Calculations on LaSeO3F [P-1] (-4.5% uniaxial strain along [001], other dimensions held) with r²SCAN yield a mean distance to the nearest neighbour of 1.909 Å, a shortest distance from F to its first shell of neighbours of 2.346 Å and a longest distance from F to its first shell of neighbours of 2.370 Å.
Calculations on Ag4TiTe4 [I-42m] (-4.5% biaxial strain in the (110) plane, other dimensions held) with r²SCAN yield a mean distance to the nearest neighbour of 2.669 Å, a shortest distance from Te to its first shell of neighbours of 2.638 Å and a longest distance from Te to its first shell of neighbours of 2.742 Å.
Calculations on BaIn2TeSe3 [C2] (-3% biaxial strain in the (100) plane, other dimensions held) with r²SCAN yield a mean distance to the nearest neighbour of 2.732 Å, a shortest distance from Ba to its first shell of neighbours of 3.321 Å and a longest distance from Ba to its first shell of neighbours of 3.528 Å.
With r²SCAN, we obtain for Mg₂WCu₃ [No. 123] (using the Mg₂WRh₃ cell parameters) a mean distance to the nearest neighbour of 2.674 Å and a mean distance from the Cu site to its 12 nearest neighbours of 2.768 Å.
With r²SCAN, we obtain for TiZrCN [No. 160] (using the HfZrCN cell parameters) a mean distance to the nearest neighbour of 2.284 Å and a mean distance from the Ti site to its 6 nearest neighbours of 2.273 Å.
Calculations on CuAgGeS₂Te [No. 8] ((010) in-plane biaxial strain of +3%, no out-of-plane cell relaxation) with r²SCAN yield a mean distance to the nearest neighbour of 2.391 Å, a shortest distance from Ge to its first shell of neighbours of 2.236 Å and a longest distance from Ge to its first shell of neighbours of 2.271 Å.
With HSE, we obtain for Li₂ScBS₄ [No. 82] (using the Li₂AlBS₄ cell parameters) a mean distance to the nearest neighbour of 2.092 Å and a mean distance from the Sc site to its 4 nearest neighbours of 2.405 Å.
Calculations on zincblende Si₀.₅Ge₀.₅ ((110) in-plane biaxial strain of +2%, no out-of-plane cell relaxation) with r²SCAN yield a mean distance to the nearest neighbour of 2.424 Å, a shortest distance from Ge to its first shell of neighbours of 2.424 Å and a longest distance from Ge to its first shell of neighbours of 2.442 Å.
Calculations on RhPdCu₆ [No. 123] (using the RhNiCu₆ cell parameters) with r²SCAN yield a mean distance to the nearest neighbour of 2.539 Å and a mean distance from the Pd site to its 12 nearest neighbours of 2.549 Å.
With r²SCAN, we obtain for MgAl2Te4 [P-42m] (on the lattice of MgGa2Te4) a mean distance to the nearest neighbour of 2.667 Å and a mean distance from the Al site to its 4 nearest neighbours of 2.649 Å.
With r²SCAN, we obtain for BaCaCdSe3 [Cmcm] (on the lattice of BaCaCdS3) a mean distance to the nearest neighbour of 2.738 Å and a mean distance from the Se site to its first shell of neighbours of 2.817 Å.
Calculations on Cd₃Se₂Te [No. 156] ((0001) in-plane biaxial strain of +3%, no out-of-plane cell relaxation) with HSE yield a mean distance to the nearest neighbour of 2.731 Å, a shortest distance from Cd to its first shell of neighbours of 2.696 Å and a longest distance from Cd to its first shell of neighbours of 2.887 Å.
With r²SCAN, we obtain for In₃AlP₃Sb [No. 160] (strained +1.12% in shear between [0001] and [112̄0]) a mean distance to the nearest neighbour of 2.553 Å, a shortest distance from Sb to its first shell of neighbours of 2.650 Å and a longest distance from Sb to its first shell of neighbours of 2.720 Å.
With r²SCAN, we obtain for ordered Zr₀.₅Hf₀.₅Ru [No. 225] (using the ZrNbRu₂ cell parameters) a mean distance to the nearest neighbour of 2.776 Å and a mean distance from the Hf site to its 8 nearest neighbours of 2.776 Å.
With GGA-PBEsol, we obtain for SrAg₂SnSi [No. 107] (using the SrMg₂SnSi cell parameters) a mean distance to the nearest neighbour of 2.846 Å and a mean distance from the Ag site to its 8 nearest neighbours of 3.008 Å.
Calculations on Ta₂NbRu [No. 123] ((100) in-plane biaxial strain of -2.25%, no out-of-plane cell relaxation) with r²SCAN yield a mean distance to the nearest neighbour of 2.723 Å, a shortest distance from Ru to its first shell of neighbours of 2.723 Å and a longest distance from Ru to its first shell of neighbours of 2.765 Å.
Calculations on lanthanum yttrium oxide [No. 11] (using the LaScO₃ cell parameters) with GGA-PBEsol yield a mean distance to the nearest neighbour of 2.146 Å and a mean distance from the Y site to its 5 nearest neighbours of 2.146 Å.
Calculations on Ag2HgSiSe4 [I-42m] (+6.75% shear strain between [110] and [001]) with r²SCAN yield a mean distance to the nearest neighbour of 2.425 Å, a shortest distance from Se to its first shell of neighbours of 2.284 Å and a longest distance from Se to its first shell of neighbours of 2.742 Å.
With r²SCAN, we obtain for cubic boron arsenide [No. 216] (strained +3.38% in shear between [110] and [001]) a mean distance to the nearest neighbour of 2.051 Å, a shortest distance from As to its first shell of neighbours of 2.051 Å and a longest distance from As to its first shell of neighbours of 2.096 Å.
With r²SCAN, we obtain for GaAl₂N₂Sb [No. 119] (using the GaAl₂N₂As cell parameters) a mean distance to the nearest neighbour of 2.012 Å and a mean distance from the Sb site to its 4 nearest neighbours of 2.500 Å.
Calculations on YScZnIn [F-43m] (on the lattice of YScAgIn) with r²SCAN yield a mean distance to the nearest neighbour of 3.120 Å and a mean distance from the Zn site to its 8 nearest neighbours of 3.120 Å.
With r²SCAN, we obtain for CaSc2TiO6 [R-3] (on the lattice of CaSc2HfO6) a mean distance to the nearest neighbour of 2.070 Å and a mean distance from the Ti site to its 6 nearest neighbours of 2.014 Å.
With GGA-PBEsol, we obtain for V₄SiS₈ [No. 216] (using the V₄SiSe₈ cell parameters) a mean distance to the nearest neighbour of 2.270 Å and a mean distance from the S site to its first shell of neighbours of 2.273 Å.
Calculations on Au₅Ag [No. 189] (strained +0.75% in shear between [0001] and [112̄0]) with r²SCAN yield a mean distance to the nearest neighbour of 2.896 Å, a shortest distance from Au to its first shell of neighbours of 2.896 Å and a longest distance from Au to its first shell of neighbours of 2.945 Å.